Computed values

Within rev-vdW-DF2, SiH2N(CH3)2 on a tetragonal MoSi2(110) surface terminated by both Mo and Si atoms is found to have a net Bader charge of the adsorbate of -0.41 e, an adsorption-induced work function change at a coverage of one adsorbate per 1.25 nm² of -0.41 eV and a highest harmonic vibrational frequency of the adsorbate of 3016 cm⁻¹.
SnCl4 adsorbed on bare monoclinic HfO2(-111) (coverage 0.76 per nm², intact) was studied in r2SCAN+rVV10, where its net Bader charge of the adsorbate equals -0.15 e and its change in vacuum level on adsorption equals 0.31 eV.
Si2H6 adsorbed on Ru(10-15) precovered with 8.9 O per nm² (1.35 nm² cell) was studied in rev-vdW-DF2 (remark: it may split as it lands; the search may have missed a lower arrangement of the layer), where its net Bader charge of the adsorbate equals 0.35 e, its work function change upon adsorption, ΔΦ equals -0.50 eV and its highest harmonic vibrational frequency of the adsorbate equals 2179 cm⁻¹.
Within r2SCAN+rVV10, SiMe3(NMe2) adsorbed on bare TaC(100) (coverage 0.78 per nm², intact) is found to have a net Bader charge of the adsorbate of -0.05 e and an adsorption-induced work function change of -0.88 eV.
Within rev-vdW-DF2, Al(CH3)2Cl on NiAl(110) with mixed Al/Ni termination and a Me-amd precoverage of 3.0 per nm² (1.64 nm² cell, Me-amd: N,N'-dimethylacetamidinate) is found to have a net Bader charge of the adsorbate of 0.00 e, a work function change upon adsorption, ΔΦ of 0.10 eV and a highest harmonic vibrational frequency of the adsorbate of 3032 cm⁻¹.
Within rev-vdW-DF2, CH_ad on the Al3Sc(111) facet terminated by both Al and Sc and already bearing N adatoms at an areal density of 12.1 nm⁻² (1.16 nm² cell) (remark: the surface itself rearranges; the layer rearranges into a higher form than its reference, and a lower one may exist; the layer has a lower arrangement that the search missed; may include a further rebuilding of the surface) is found to have a net Bader charge of the adsorbate of -2.10 e, a work function change upon adsorption, ΔΦ of -0.15 eV and a highest harmonic vibrational frequency of the adsorbate of 2947 cm⁻¹.
Within rev-vdW-DF2, HfHCpN adsorbed on Hf/N-terminated HfN(100) is found to have a net Bader charge of the adsorbate of -0.85 e, an adsorption-induced work function change at a coverage of one adsorbate per 1.03 nm² of 0.47 eV and a highest harmonic vibrational frequency of the adsorbate of 3148 cm⁻¹.
Within rev-vdW-DF2, SiH2Cl on Si-terminated tetragonal WSi2(112) with 12.1 preadsorbed F atoms per nm² (1.24 nm² cell) (remark: the surface itself rearranges; the layer rearranges into a higher form than its reference, and a lower one may exist; the layer has a lower arrangement that the search missed; the search may have missed a lower arrangement of the layer; may include a further rebuilding of the surface) is found to have a net Bader charge of the adsorbate of 0.19 e, a work function change upon adsorption, ΔΦ of -0.39 eV and a highest harmonic vibrational frequency of the adsorbate of 2205 cm⁻¹.
Within rev-vdW-DF2, Ru/Si-terminated CsCl-type RuSi(110) precovered with 8.2 Si per nm², with SiH2 adsorbed (0.97 nm² cell) is found to have a net Bader charge of the adsorbate of 0.29 e, a work function change upon adsorption, ΔΦ of -0.02 eV and a highest harmonic vibrational frequency of the adsorbate of 2085 cm⁻¹.
Within rev-vdW-DF2, SiH3SiH2SiH2 adsorbed on Si-terminated TaSi2(10-12) precovered with 7.9 Br per nm² (1.53 nm² cell) (remark: the surface itself rearranges; the layer rearranges into a higher form than its reference, and a lower one may exist; the layer has a lower arrangement that the search missed; may include a further rebuilding of the surface) is found to have a net Bader charge of the adsorbate of 0.04 e, a work function change upon adsorption, ΔΦ of -0.35 eV and a highest harmonic vibrational frequency of the adsorbate of 2177 cm⁻¹.
Within r2SCAN+rVV10, ZrCl4/Si(111):F, with each top-layer Si bonded to a single F (coverage 0.87 per nm², intact) (remark: an idealized termination; at best metastable, as a reacted form is lower in r2SCAN+rVV10) is found to have a net Bader charge of the adsorbate of 0.05 e and a change in vacuum level on adsorption of 0.20 eV.
Within r2SCAN+rVV10, OH on a c(2×2)-Cl/Cu(100) surface with half a monolayer of Cl in the fourfold hollows (coverage 0.99 per nm², intact) is found to have a net Bader charge of the adsorbate of -0.60 e, an adsorption-induced work function change of 0.13 eV and an unsigned net spin moment of the adsorbate by Hirshfeld population analysis of 0.00 Bohr magnetons.